A Ga atom (bonded to 4 O at 1.84 to 1.87 Å) in amorphous In-Ga-Zn oxide (In:Ga:Zn = 2:3:1) (defect-free, quenched sample 4) was studied in DFT-r2SCAN (remark: such values missed their lab check; a learned potential made the glass), where its ⁷¹Ga quadrupole coupling constant (C_Q) equals 7.9 MHz and its EFG asymmetry parameter η equals 0.39.

Within DFT-r2SCAN, a Ga atom (bonded to 4 O; 3.02 Å from the defect) at an O vacancy holding two H (charge +2; as one H on metal and a hydroxyl; the missing O was bonded to 2 Ga and 1 Zn; nearest metals Ga at 1.9 Å, Ga at 2.2 Å, Zn at 2.6 Å, Ga at 3.0 Å and Ga at 3.6 Å) in In-Ga-Zn oxide (amorphous, 1:4:1 metal atomic ratio) (remark: such values missed their lab check; a learned potential made the glass) is found to have a ⁷¹Ga quadrupole coupling constant (C_Q) of -11.0 MHz and an EFG asymmetry parameter η of 0.48.

Within DFT-r2SCAN, a Ga atom (bonded to 4 O at 1.80 to 1.93 Å) in amorphous Ga-Zn oxide (Ga:Zn = 5:1) (defect-free, quenched sample 6) (remark: such values missed their lab check; a learned potential made the glass) is found to have a ⁷¹Ga quadrupole coupling constant (C_Q) of -23.6 MHz and an EFG asymmetry parameter η of 0.68.

Within HSE06 on r2SCAN geometries, a Ga atom (bonded to 5 O at 1.87 to 2.14 Å) in a-InGaZnO4 (cooling rate 3 K/ps) (pristine, quenched model 6) (remark: such values missed their lab check; a learned potential made the glass) is found to have a ⁷¹Ga quadrupole coupling constant (C_Q) of -18.0 MHz.

Within DFT-r2SCAN, a Ga atom (bonded to 4 O; 3.09 Å from the defect) at interstitial H (charge -1; as H on metal; nearest metals Zn at 1.6 Å, Ga at 1.7 Å, Ga at 3.1 Å, Zn at 3.2 Å and Zn at 3.4 Å) in non-crystalline Ga-Zn oxide of metal composition Ga:Zn = 1:5 (remark: such values missed their lab check; a learned potential made the glass; usually not the lowest form at this charge) is found to have a ⁷¹Ga quadrupole coupling constant (C_Q) of 24.2 MHz and an EFG asymmetry parameter η of 0.66.

Within DFT-r2SCAN, a Ga atom (bonded to 4 O at 1.79 to 1.89 Å) (the higher in coupling of 2 such) in amorphous Ga-Zn oxide (Ga:Zn = 2:1) (defect-free, quenched sample 3) (remark: such values missed their lab check; a learned potential made the glass) is found to have a ⁷¹Ga quadrupole coupling constant (C_Q) of -12.9 MHz and an EFG asymmetry parameter η of 0.73.

Within LAK on r2SCAN geometries, a Ga atom (bonded to 4 O; 3.25 Å from the defect) at an O vacancy holding one H (charge +1; as H on metal; the missing O was bonded to 2 In and 2 Zn; nearest metals Zn at 1.7 Å, In at 2.2 Å, In at 2.5 Å, Zn at 2.7 Å and Ga at 3.2 Å) in amorphous In-Ga-Zn oxide (In:Ga:Zn = 1:1:2) (remark: such values missed their lab check; a learned potential made the glass) is found to have a ⁷¹Ga quadrupole coupling constant (C_Q) of 15.0 MHz.

A Ga atom (bonded to 5 O; 3.74 Å from the defect) at interstitial H (charge -1; as H on metal; nearest metals Ga at 1.6 Å, Ga at 2.7 Å, Zn at 2.7 Å, Zn at 3.0 Å and Zn at 3.3 Å) in In-Ga-Zn oxide (amorphous, 1:2:1 metal atomic ratio) was studied in HSE06 on r2SCAN geometries (remark: such values missed their lab check; a learned potential made the glass; usually not the lowest form at this charge), where its ⁷¹Ga quadrupole coupling constant (C_Q) equals 18.2 MHz.

A Ga atom (bonded to 5 O; 2.94 Å from the defect) at interstitial H (charge -1; as a hydroxyl; nearest metals Zn at 2.3 Å, Zn at 2.4 Å, Ga at 2.6 Å, Zn at 2.9 Å and Ga at 2.9 Å) in non-crystalline Ga-Zn oxide of metal composition Ga:Zn = 1:1 was studied in DFT-r2SCAN (remark: such values missed their lab check; a learned potential made the glass; metals trap two of the electrons; includes a lasting rearrangement of the glass), where its ⁷¹Ga quadrupole coupling constant (C_Q) equals 14.7 MHz and its EFG asymmetry parameter η equals 0.76.

Within LAK on r2SCAN geometries, a Ga atom (bonded to 5 O; 3.86 Å from the defect) at an O vacancy holding one H (charge -1; as H on metal; the missing O was bonded to 1 In and 3 Zn; nearest metals Zn at 2.0 Å, Zn at 2.2 Å, In at 2.2 Å, Zn at 2.4 Å and Zn at 3.2 Å) in amorphous In-Ga-Zn oxide (In:Ga:Zn = 2:1:3) (remark: such values missed their lab check; a learned potential made the glass; it may ionize in a larger cell; metals trap two of the electrons, and in HSE06 such forms are almost never as stable as charge +1) is found to have a ⁷¹Ga quadrupole coupling constant (C_Q) of -22.5 MHz.

Within DFT-r2SCAN, a Ga atom (bonded to 4 O; 2.99 Å from the defect) at interstitial H (charge -1; as H on metal; nearest metals Ga at 1.6 Å, Ga at 2.5 Å, Ga at 3.0 Å, Ga at 3.2 Å and Ga at 3.3 Å) in amorphous Ga2O3 (a-Ga2O3) (remark: such values missed their lab check; a learned potential made the glass; usually not the lowest form at this charge; includes a lasting rearrangement of the glass) is found to have a ⁷¹Ga quadrupole coupling constant (C_Q) of 12.9 MHz and an EFG asymmetry parameter η of 0.89.

Within DFT-r2SCAN, a Ga atom (bonded to 5 O; to 4 O without the defect; 3.44 Å from the defect) at an O vacancy holding one H (charge +1; as H on metal; the missing O was bonded to 3 Ga; nearest metals Ga at 1.8 Å, Ga at 1.8 Å, Ga at 3.3 Å, Ga at 3.4 Å and Ga at 3.4 Å) in In-Ga-Zn oxide (amorphous, 1:3:2 metal atomic ratio) (remark: such values missed their lab check; a learned potential made the glass) is found to have a ⁷¹Ga quadrupole coupling constant (C_Q) of -22.8 MHz and an EFG asymmetry parameter η of 0.34.

A Ga atom (bonded to 4 O; to 5 O without the defect; 1.67 Å from the defect) at an O vacancy (charge +2; the missing O was bonded to 2 In and 2 Ga; nearest metals Ga at 1.7 Å, Ga at 2.2 Å, In at 2.5 Å, In at 2.9 Å and Ga at 3.1 Å) in non-crystalline In-Ga oxide of metal composition In:Ga = 1:5 was studied in LAK on r2SCAN geometries (remark: such values missed their lab check; a learned potential made the glass; includes a lasting rearrangement of the glass; the sign means little, as η is near 1), where its ⁷¹Ga quadrupole coupling constant (C_Q) equals 21.5 MHz.

Within HSE06 on r2SCAN geometries, a Ga atom (bonded to 4 O; 3.53 Å from the defect) at an O vacancy with one H 4.2 Å away (charge -1; as H on metal; the missing O was bonded to 1 In and 3 Zn; the metals nearest to the vacant site are Ga at 1.5 Å, In at 1.8 Å, Zn at 2.5 Å, Zn at 2.6 Å and Zn at 3.3 Å) in In-Ga-Zn oxide (amorphous, 1:1:4 metal atomic ratio) (remark: such values missed their lab check; a learned potential made the glass; metals trap two of the electrons, and in HSE06 such forms are almost never as stable as charge +1) is found to have a ⁷¹Ga quadrupole coupling constant (C_Q) of -13.6 MHz.

Within LAK on r2SCAN geometries, a Ga atom (bonded to 4 O; 3.61 Å from the defect) at an O vacancy holding one H (charge -1; as H on metal; the missing O was bonded to 2 Ga; nearest metals Ga at 1.4 Å, Ga at 1.7 Å, Ga at 2.6 Å, In at 2.9 Å and In at 3.5 Å) in non-crystalline In-Ga oxide of metal composition In:Ga = 1:2 (remark: such values missed their lab check; a learned potential made the glass; metals trap two of the electrons, and in HSE06 such forms are almost never as stable as charge +1) is found to have a ⁷¹Ga quadrupole coupling constant (C_Q) of 14.4 MHz.

Within DFT-r2SCAN, a Ga atom (bonded to 4 O; 3.42 Å from the defect) at an O vacancy (charge +2; the missing O was bonded to 1 Ga and 3 Zn; nearest metals Zn at 2.4 Å, Zn at 2.5 Å, Zn at 2.6 Å, Ga at 2.7 Å and In at 3.1 Å) in In-Ga-Zn oxide (amorphous, 3:2:1 metal atomic ratio) (remark: such values missed their lab check; a learned potential made the glass) is found to have a ⁷¹Ga quadrupole coupling constant (C_Q) of 20.7 MHz and an EFG asymmetry parameter η of 0.31.